DFT results

Task: estimate the HSE06 (partly with r2SCAN force constants) + T-matrix and Boltzmann transport result for As on In's site in wurtzite InN (P63mc) (charge +2, no free-carrier scattering, 1e20 defects/cm³, 300 K, relaxation-time approximation) (remark: the same calculation in r2SCAN missed its lab check on dopants that give free carriers; the defect's scattering is probably a little low).
Answer: phonon frequency at 50% cumulative lattice thermal conductivity 1.6 THz and phonon MFP Λ at κ_cum/κL = 50% 540 nm

Task: estimate the HSE06 (partly with r2SCAN force constants) + T-matrix and Boltzmann transport result for a substitutional Nb impurity at the Al site (Nb_Al) in sapphire (alumina) (defect charge +2, conc. 1E20 cm-3, temp. 300 K, relaxation-time approx., w/o free-carrier scattering) (remark: the same calculation in r2SCAN missed its lab check on dopants that give free carriers; the defect's scattering is probably a little low; may not be converged in the phonon mesh).
Answer: phonon frequency at 50% cumulative lattice thermal conductivity 4.0 THz and phonon MFP Λ at κ_cum/κL = 50% 44 nm

Task: estimate the HSE06 (partly with r2SCAN force constants) + T-matrix and Boltzmann transport result for a substitutional Ge impurity at the Si site (Ge_Si) in 4H-silicon carbide (4H polytype, hexagonal Si site, neutral charge state, defect concentration 1 × 10²⁰ cm⁻³, T = 300 K, within the RTA) (remark: the same calculation in r2SCAN missed its lab check).
Answer: phonon frequency at 50% cumulative lattice thermal conductivity 3.0 THz and phonon MFP Λ at κ_cum/κL = 50% 1200 nm

Task: estimate the PBEsol (partly with r2SCAN force constants) + T-matrix and Boltzmann transport result for W in an interstitial position (W_i) in zinc-blende GeSi (F-43m, cubic) (ordered crystal model, 1E20/cm3 uncharged defects, 300 K, relaxation-time approx.) (remark: the same calculation in r2SCAN missed its lab check; from a small supercell, whose images affect the defect strongly; the real, disordered material conducts heat much less well; the force constants are rough).
Answer: phonon frequency at 50% cumulative lattice thermal conductivity 1.0 THz and phonon MFP Λ at κ_cum/κL = 50% 910 nm

Q: What does r2SCAN + T-matrix and Boltzmann transport give for Mn in an interstitial position (Mn_i) in cubic diamond (carbon) (defect charge +1, conc. 1E20 cm-3, temp. 300 K, relaxation-time approx., w/o free-carrier scattering) (remark: this method missed its lab check on dopants that give free carriers; rough, as a distortion around the defect is nearly unstable)?
A: The phonon frequency at 50% cumulative lattice thermal conductivity is 3.7 THz and the phonon MFP Λ at κ_cum/κL = 50% is 730 nm.

Task: estimate the HSE06 (partly with r2SCAN force constants) + T-matrix and Boltzmann transport result for a substitutional Sb impurity at the Al site (Sb_Al) in wurtzite aluminum nitride (P63mc, hexagonal) (defect charge -2, conc. 1E20 cm-3, temp. 300 K, relaxation-time approx., w/o free-carrier scattering) (remark: the same calculation in r2SCAN missed its lab check on dopants that give free carriers; the defect's scattering is probably a little low; from a small supercell, whose images affect the defect strongly).
Answer: phonon frequency at 50% cumulative lattice thermal conductivity 5.8 THz and phonon MFP Λ at κ_cum/κL = 50% 40 nm

Task: estimate the HSE06 (partly with r2SCAN force constants) + T-matrix and Boltzmann transport result for H in an interstitial position (H_i) in magnesium oxide (MgO) (Fm-3m, cubic) (defect charge -1, conc. 1E20 cm-3, temp. 300 K, relaxation-time approx., w/o free-carrier scattering) (remark: the same calculation in r2SCAN missed its lab check on dopants that give free carriers; the defect's scattering is probably a little low).
Answer: phonon frequency at 50% cumulative lattice thermal conductivity 5.9 THz and phonon MFP Λ at κ_cum/κL = 50% 31 nm

Task: estimate the HSE06 (partly with r2SCAN force constants) + T-matrix and Boltzmann transport result for a substitutional Ge impurity at the Zn site (Ge_Zn) in indium gallium zinc oxide (ZnInGaO4) (R3m, rhombohedral) (ordered model, q = +2, n_def = 1×10²⁰ cm⁻³, T = 300 K, BTE-RTA without phonon-carrier scattering) (remark: the same calculation in r2SCAN missed its lab check on dopants that give free carriers; the defect's scattering is probably a little low; the real, disordered material conducts heat much less well).
Answer: phonon frequency at 50% cumulative lattice thermal conductivity 1.5 THz and phonon MFP Λ at κ_cum/κL = 50% 210 nm

Task: estimate the r2SCAN + Boltzmann transport (3- and 4-phonon and isotope scattering) result for wurtzite beryllium oxide (RTA, 300 K).
Answer: phonon frequency at 10% cumulative lattice thermal conductivity 2.5 THz, phonon frequency at 50% cumulative lattice thermal conductivity 11 THz and phonon frequency at 90% cumulative lattice thermal conductivity 16 THz

Q: What does HSE06 (partly with r2SCAN force constants) + T-matrix and Boltzmann transport give for Ir on a lattice site (Ir_Si) in diamond cubic silicon (Fd-3m, cubic) (charge 0, 1 unpaired e⁻, defect conc. 1E20/cm³, temp. 300 K, BTE-RTA) (remark: the same calculation in r2SCAN missed its lab check; leaves out scattering by the defect's spin or reorientation; rough, as its electronic state depends on the k-points)?
A: The phonon frequency at 50% cumulative lattice thermal conductivity is 4.1 THz and the phonon MFP Λ at κ_cum/κL = 50% is 59 nm.

Q: What does r2SCAN + T-matrix and Boltzmann transport give for interstitial Mg in zinc-blende GaAs (F-43m) (charge +2, no free-carrier scattering, 1e20 defects/cm³, 300 K, relaxation-time approximation) (remark: this method missed its lab check on dopants that give free carriers; the defect's scattering is probably a little low)?
A: The phonon frequency at 50% cumulative lattice thermal conductivity is 1.5 THz and the phonon MFP Λ at κ_cum/κL = 50% is 310 nm.

Q: What does r2SCAN + T-matrix and Boltzmann transport give for interstitial H in bixbyite In2O3 (Ia-3) (charge +1, no free-carrier scattering, 1e20 defects/cm³, 300 K, relaxation-time approximation) (remark: this method missed its lab check on dopants that give free carriers; the defect's scattering is probably a little low)?
A: The phonon frequency at 50% cumulative lattice thermal conductivity is 1.5 THz and the phonon MFP Λ at κ_cum/κL = 50% is 130 nm.

Task: estimate the PBEsol (partly with r2SCAN force constants) + T-matrix and Boltzmann transport result for interstitial O in zinc-blende AlAs (F-43m) (charge -2, no free-carrier scattering, 1e20 defects/cm³, 300 K, relaxation-time approximation) (remark: the same calculation in r2SCAN missed its lab check on dopants that give free carriers; the defect's scattering is probably a little low).
Answer: phonon frequency at 50% cumulative lattice thermal conductivity 1.4 THz and phonon MFP Λ at κ_cum/κL = 50% 450 nm

Q: What does PBEsol (partly with r2SCAN force constants) + T-matrix and Boltzmann transport give for a substitutional Cl impurity at the P site (Cl_P) in zinc-blende indium phosphide (F-43m, cubic) (defect charge +2, conc. 1E20 cm-3, temp. 300 K, relaxation-time approx., w/o free-carrier scattering) (remark: the same calculation in r2SCAN missed its lab check on dopants that give free carriers; the defect's scattering is probably a little low)?
A: The phonon frequency at 50% cumulative lattice thermal conductivity is 0.90 THz and the phonon MFP Λ at κ_cum/κL = 50% is 400 nm.

Q: What does r2SCAN + T-matrix and Boltzmann transport give for a substitutional Cd impurity at the Ga site (Cd_Ga) in wurtzite gallium nitride (defect charge -1, conc. 1E20 cm-3, temp. 300 K, relaxation-time approx., w/o free-carrier scattering) (remark: this method missed its lab check on dopants that give free carriers; the defect's scattering is probably a little low)?
A: The phonon frequency at 50% cumulative lattice thermal conductivity is 2.1 THz and the phonon MFP Λ at κ_cum/κL = 50% is 670 nm.

Q: What does HSE06 (partly with r2SCAN force constants) + T-matrix and Boltzmann transport give for O on P's site in zinc-blende BP (F-43m) (charge -1, O relaxed off the site, no free-carrier scattering, 1e20 defects/cm³, 300 K, relaxation-time approximation) (remark: the same calculation in r2SCAN missed its lab check on dopants that give free carriers; from a small supercell, whose images affect the defect strongly)?
A: The phonon frequency at 50% cumulative lattice thermal conductivity is 2.7 THz and the phonon MFP Λ at κ_cum/κL = 50% is 860 nm.

Q: What does r2SCAN + T-matrix and Boltzmann transport give for Al in an interstitial position (Al_i) in c-boron nitride (defect charge +3, conc. 1E20 cm-3, temp. 300 K, relaxation-time approx., w/o free-carrier scattering) (remark: this method missed its lab check on dopants that give free carriers; the defect's scattering is probably a little low)?
A: The phonon frequency at 50% cumulative lattice thermal conductivity is 4.7 THz and the phonon MFP Λ at κ_cum/κL = 50% is 930 nm.

Task: estimate the HSE06 (partly with r2SCAN force constants) + T-matrix and Boltzmann transport result for a substitutional Mn impurity at the Si site (Mn_Si) in beta-silicon nitride (P63/m, hexagonal) (300 K, defect conc. 1E20/cm3, q = -2, 5 unpaired e⁻, relaxation-time approx., excl. free-carrier scattering) (remark: the same calculation in r2SCAN missed its lab check on dopants that give free carriers; the defect's scattering is probably a little low; leaves out scattering by the defect's spin or reorientation; may not be converged in the phonon mesh; this method makes the pure crystal's conductivity far too high).
Answer: phonon frequency at 50% cumulative lattice thermal conductivity 2.6 THz and phonon MFP Λ at κ_cum/κL = 50% 520 nm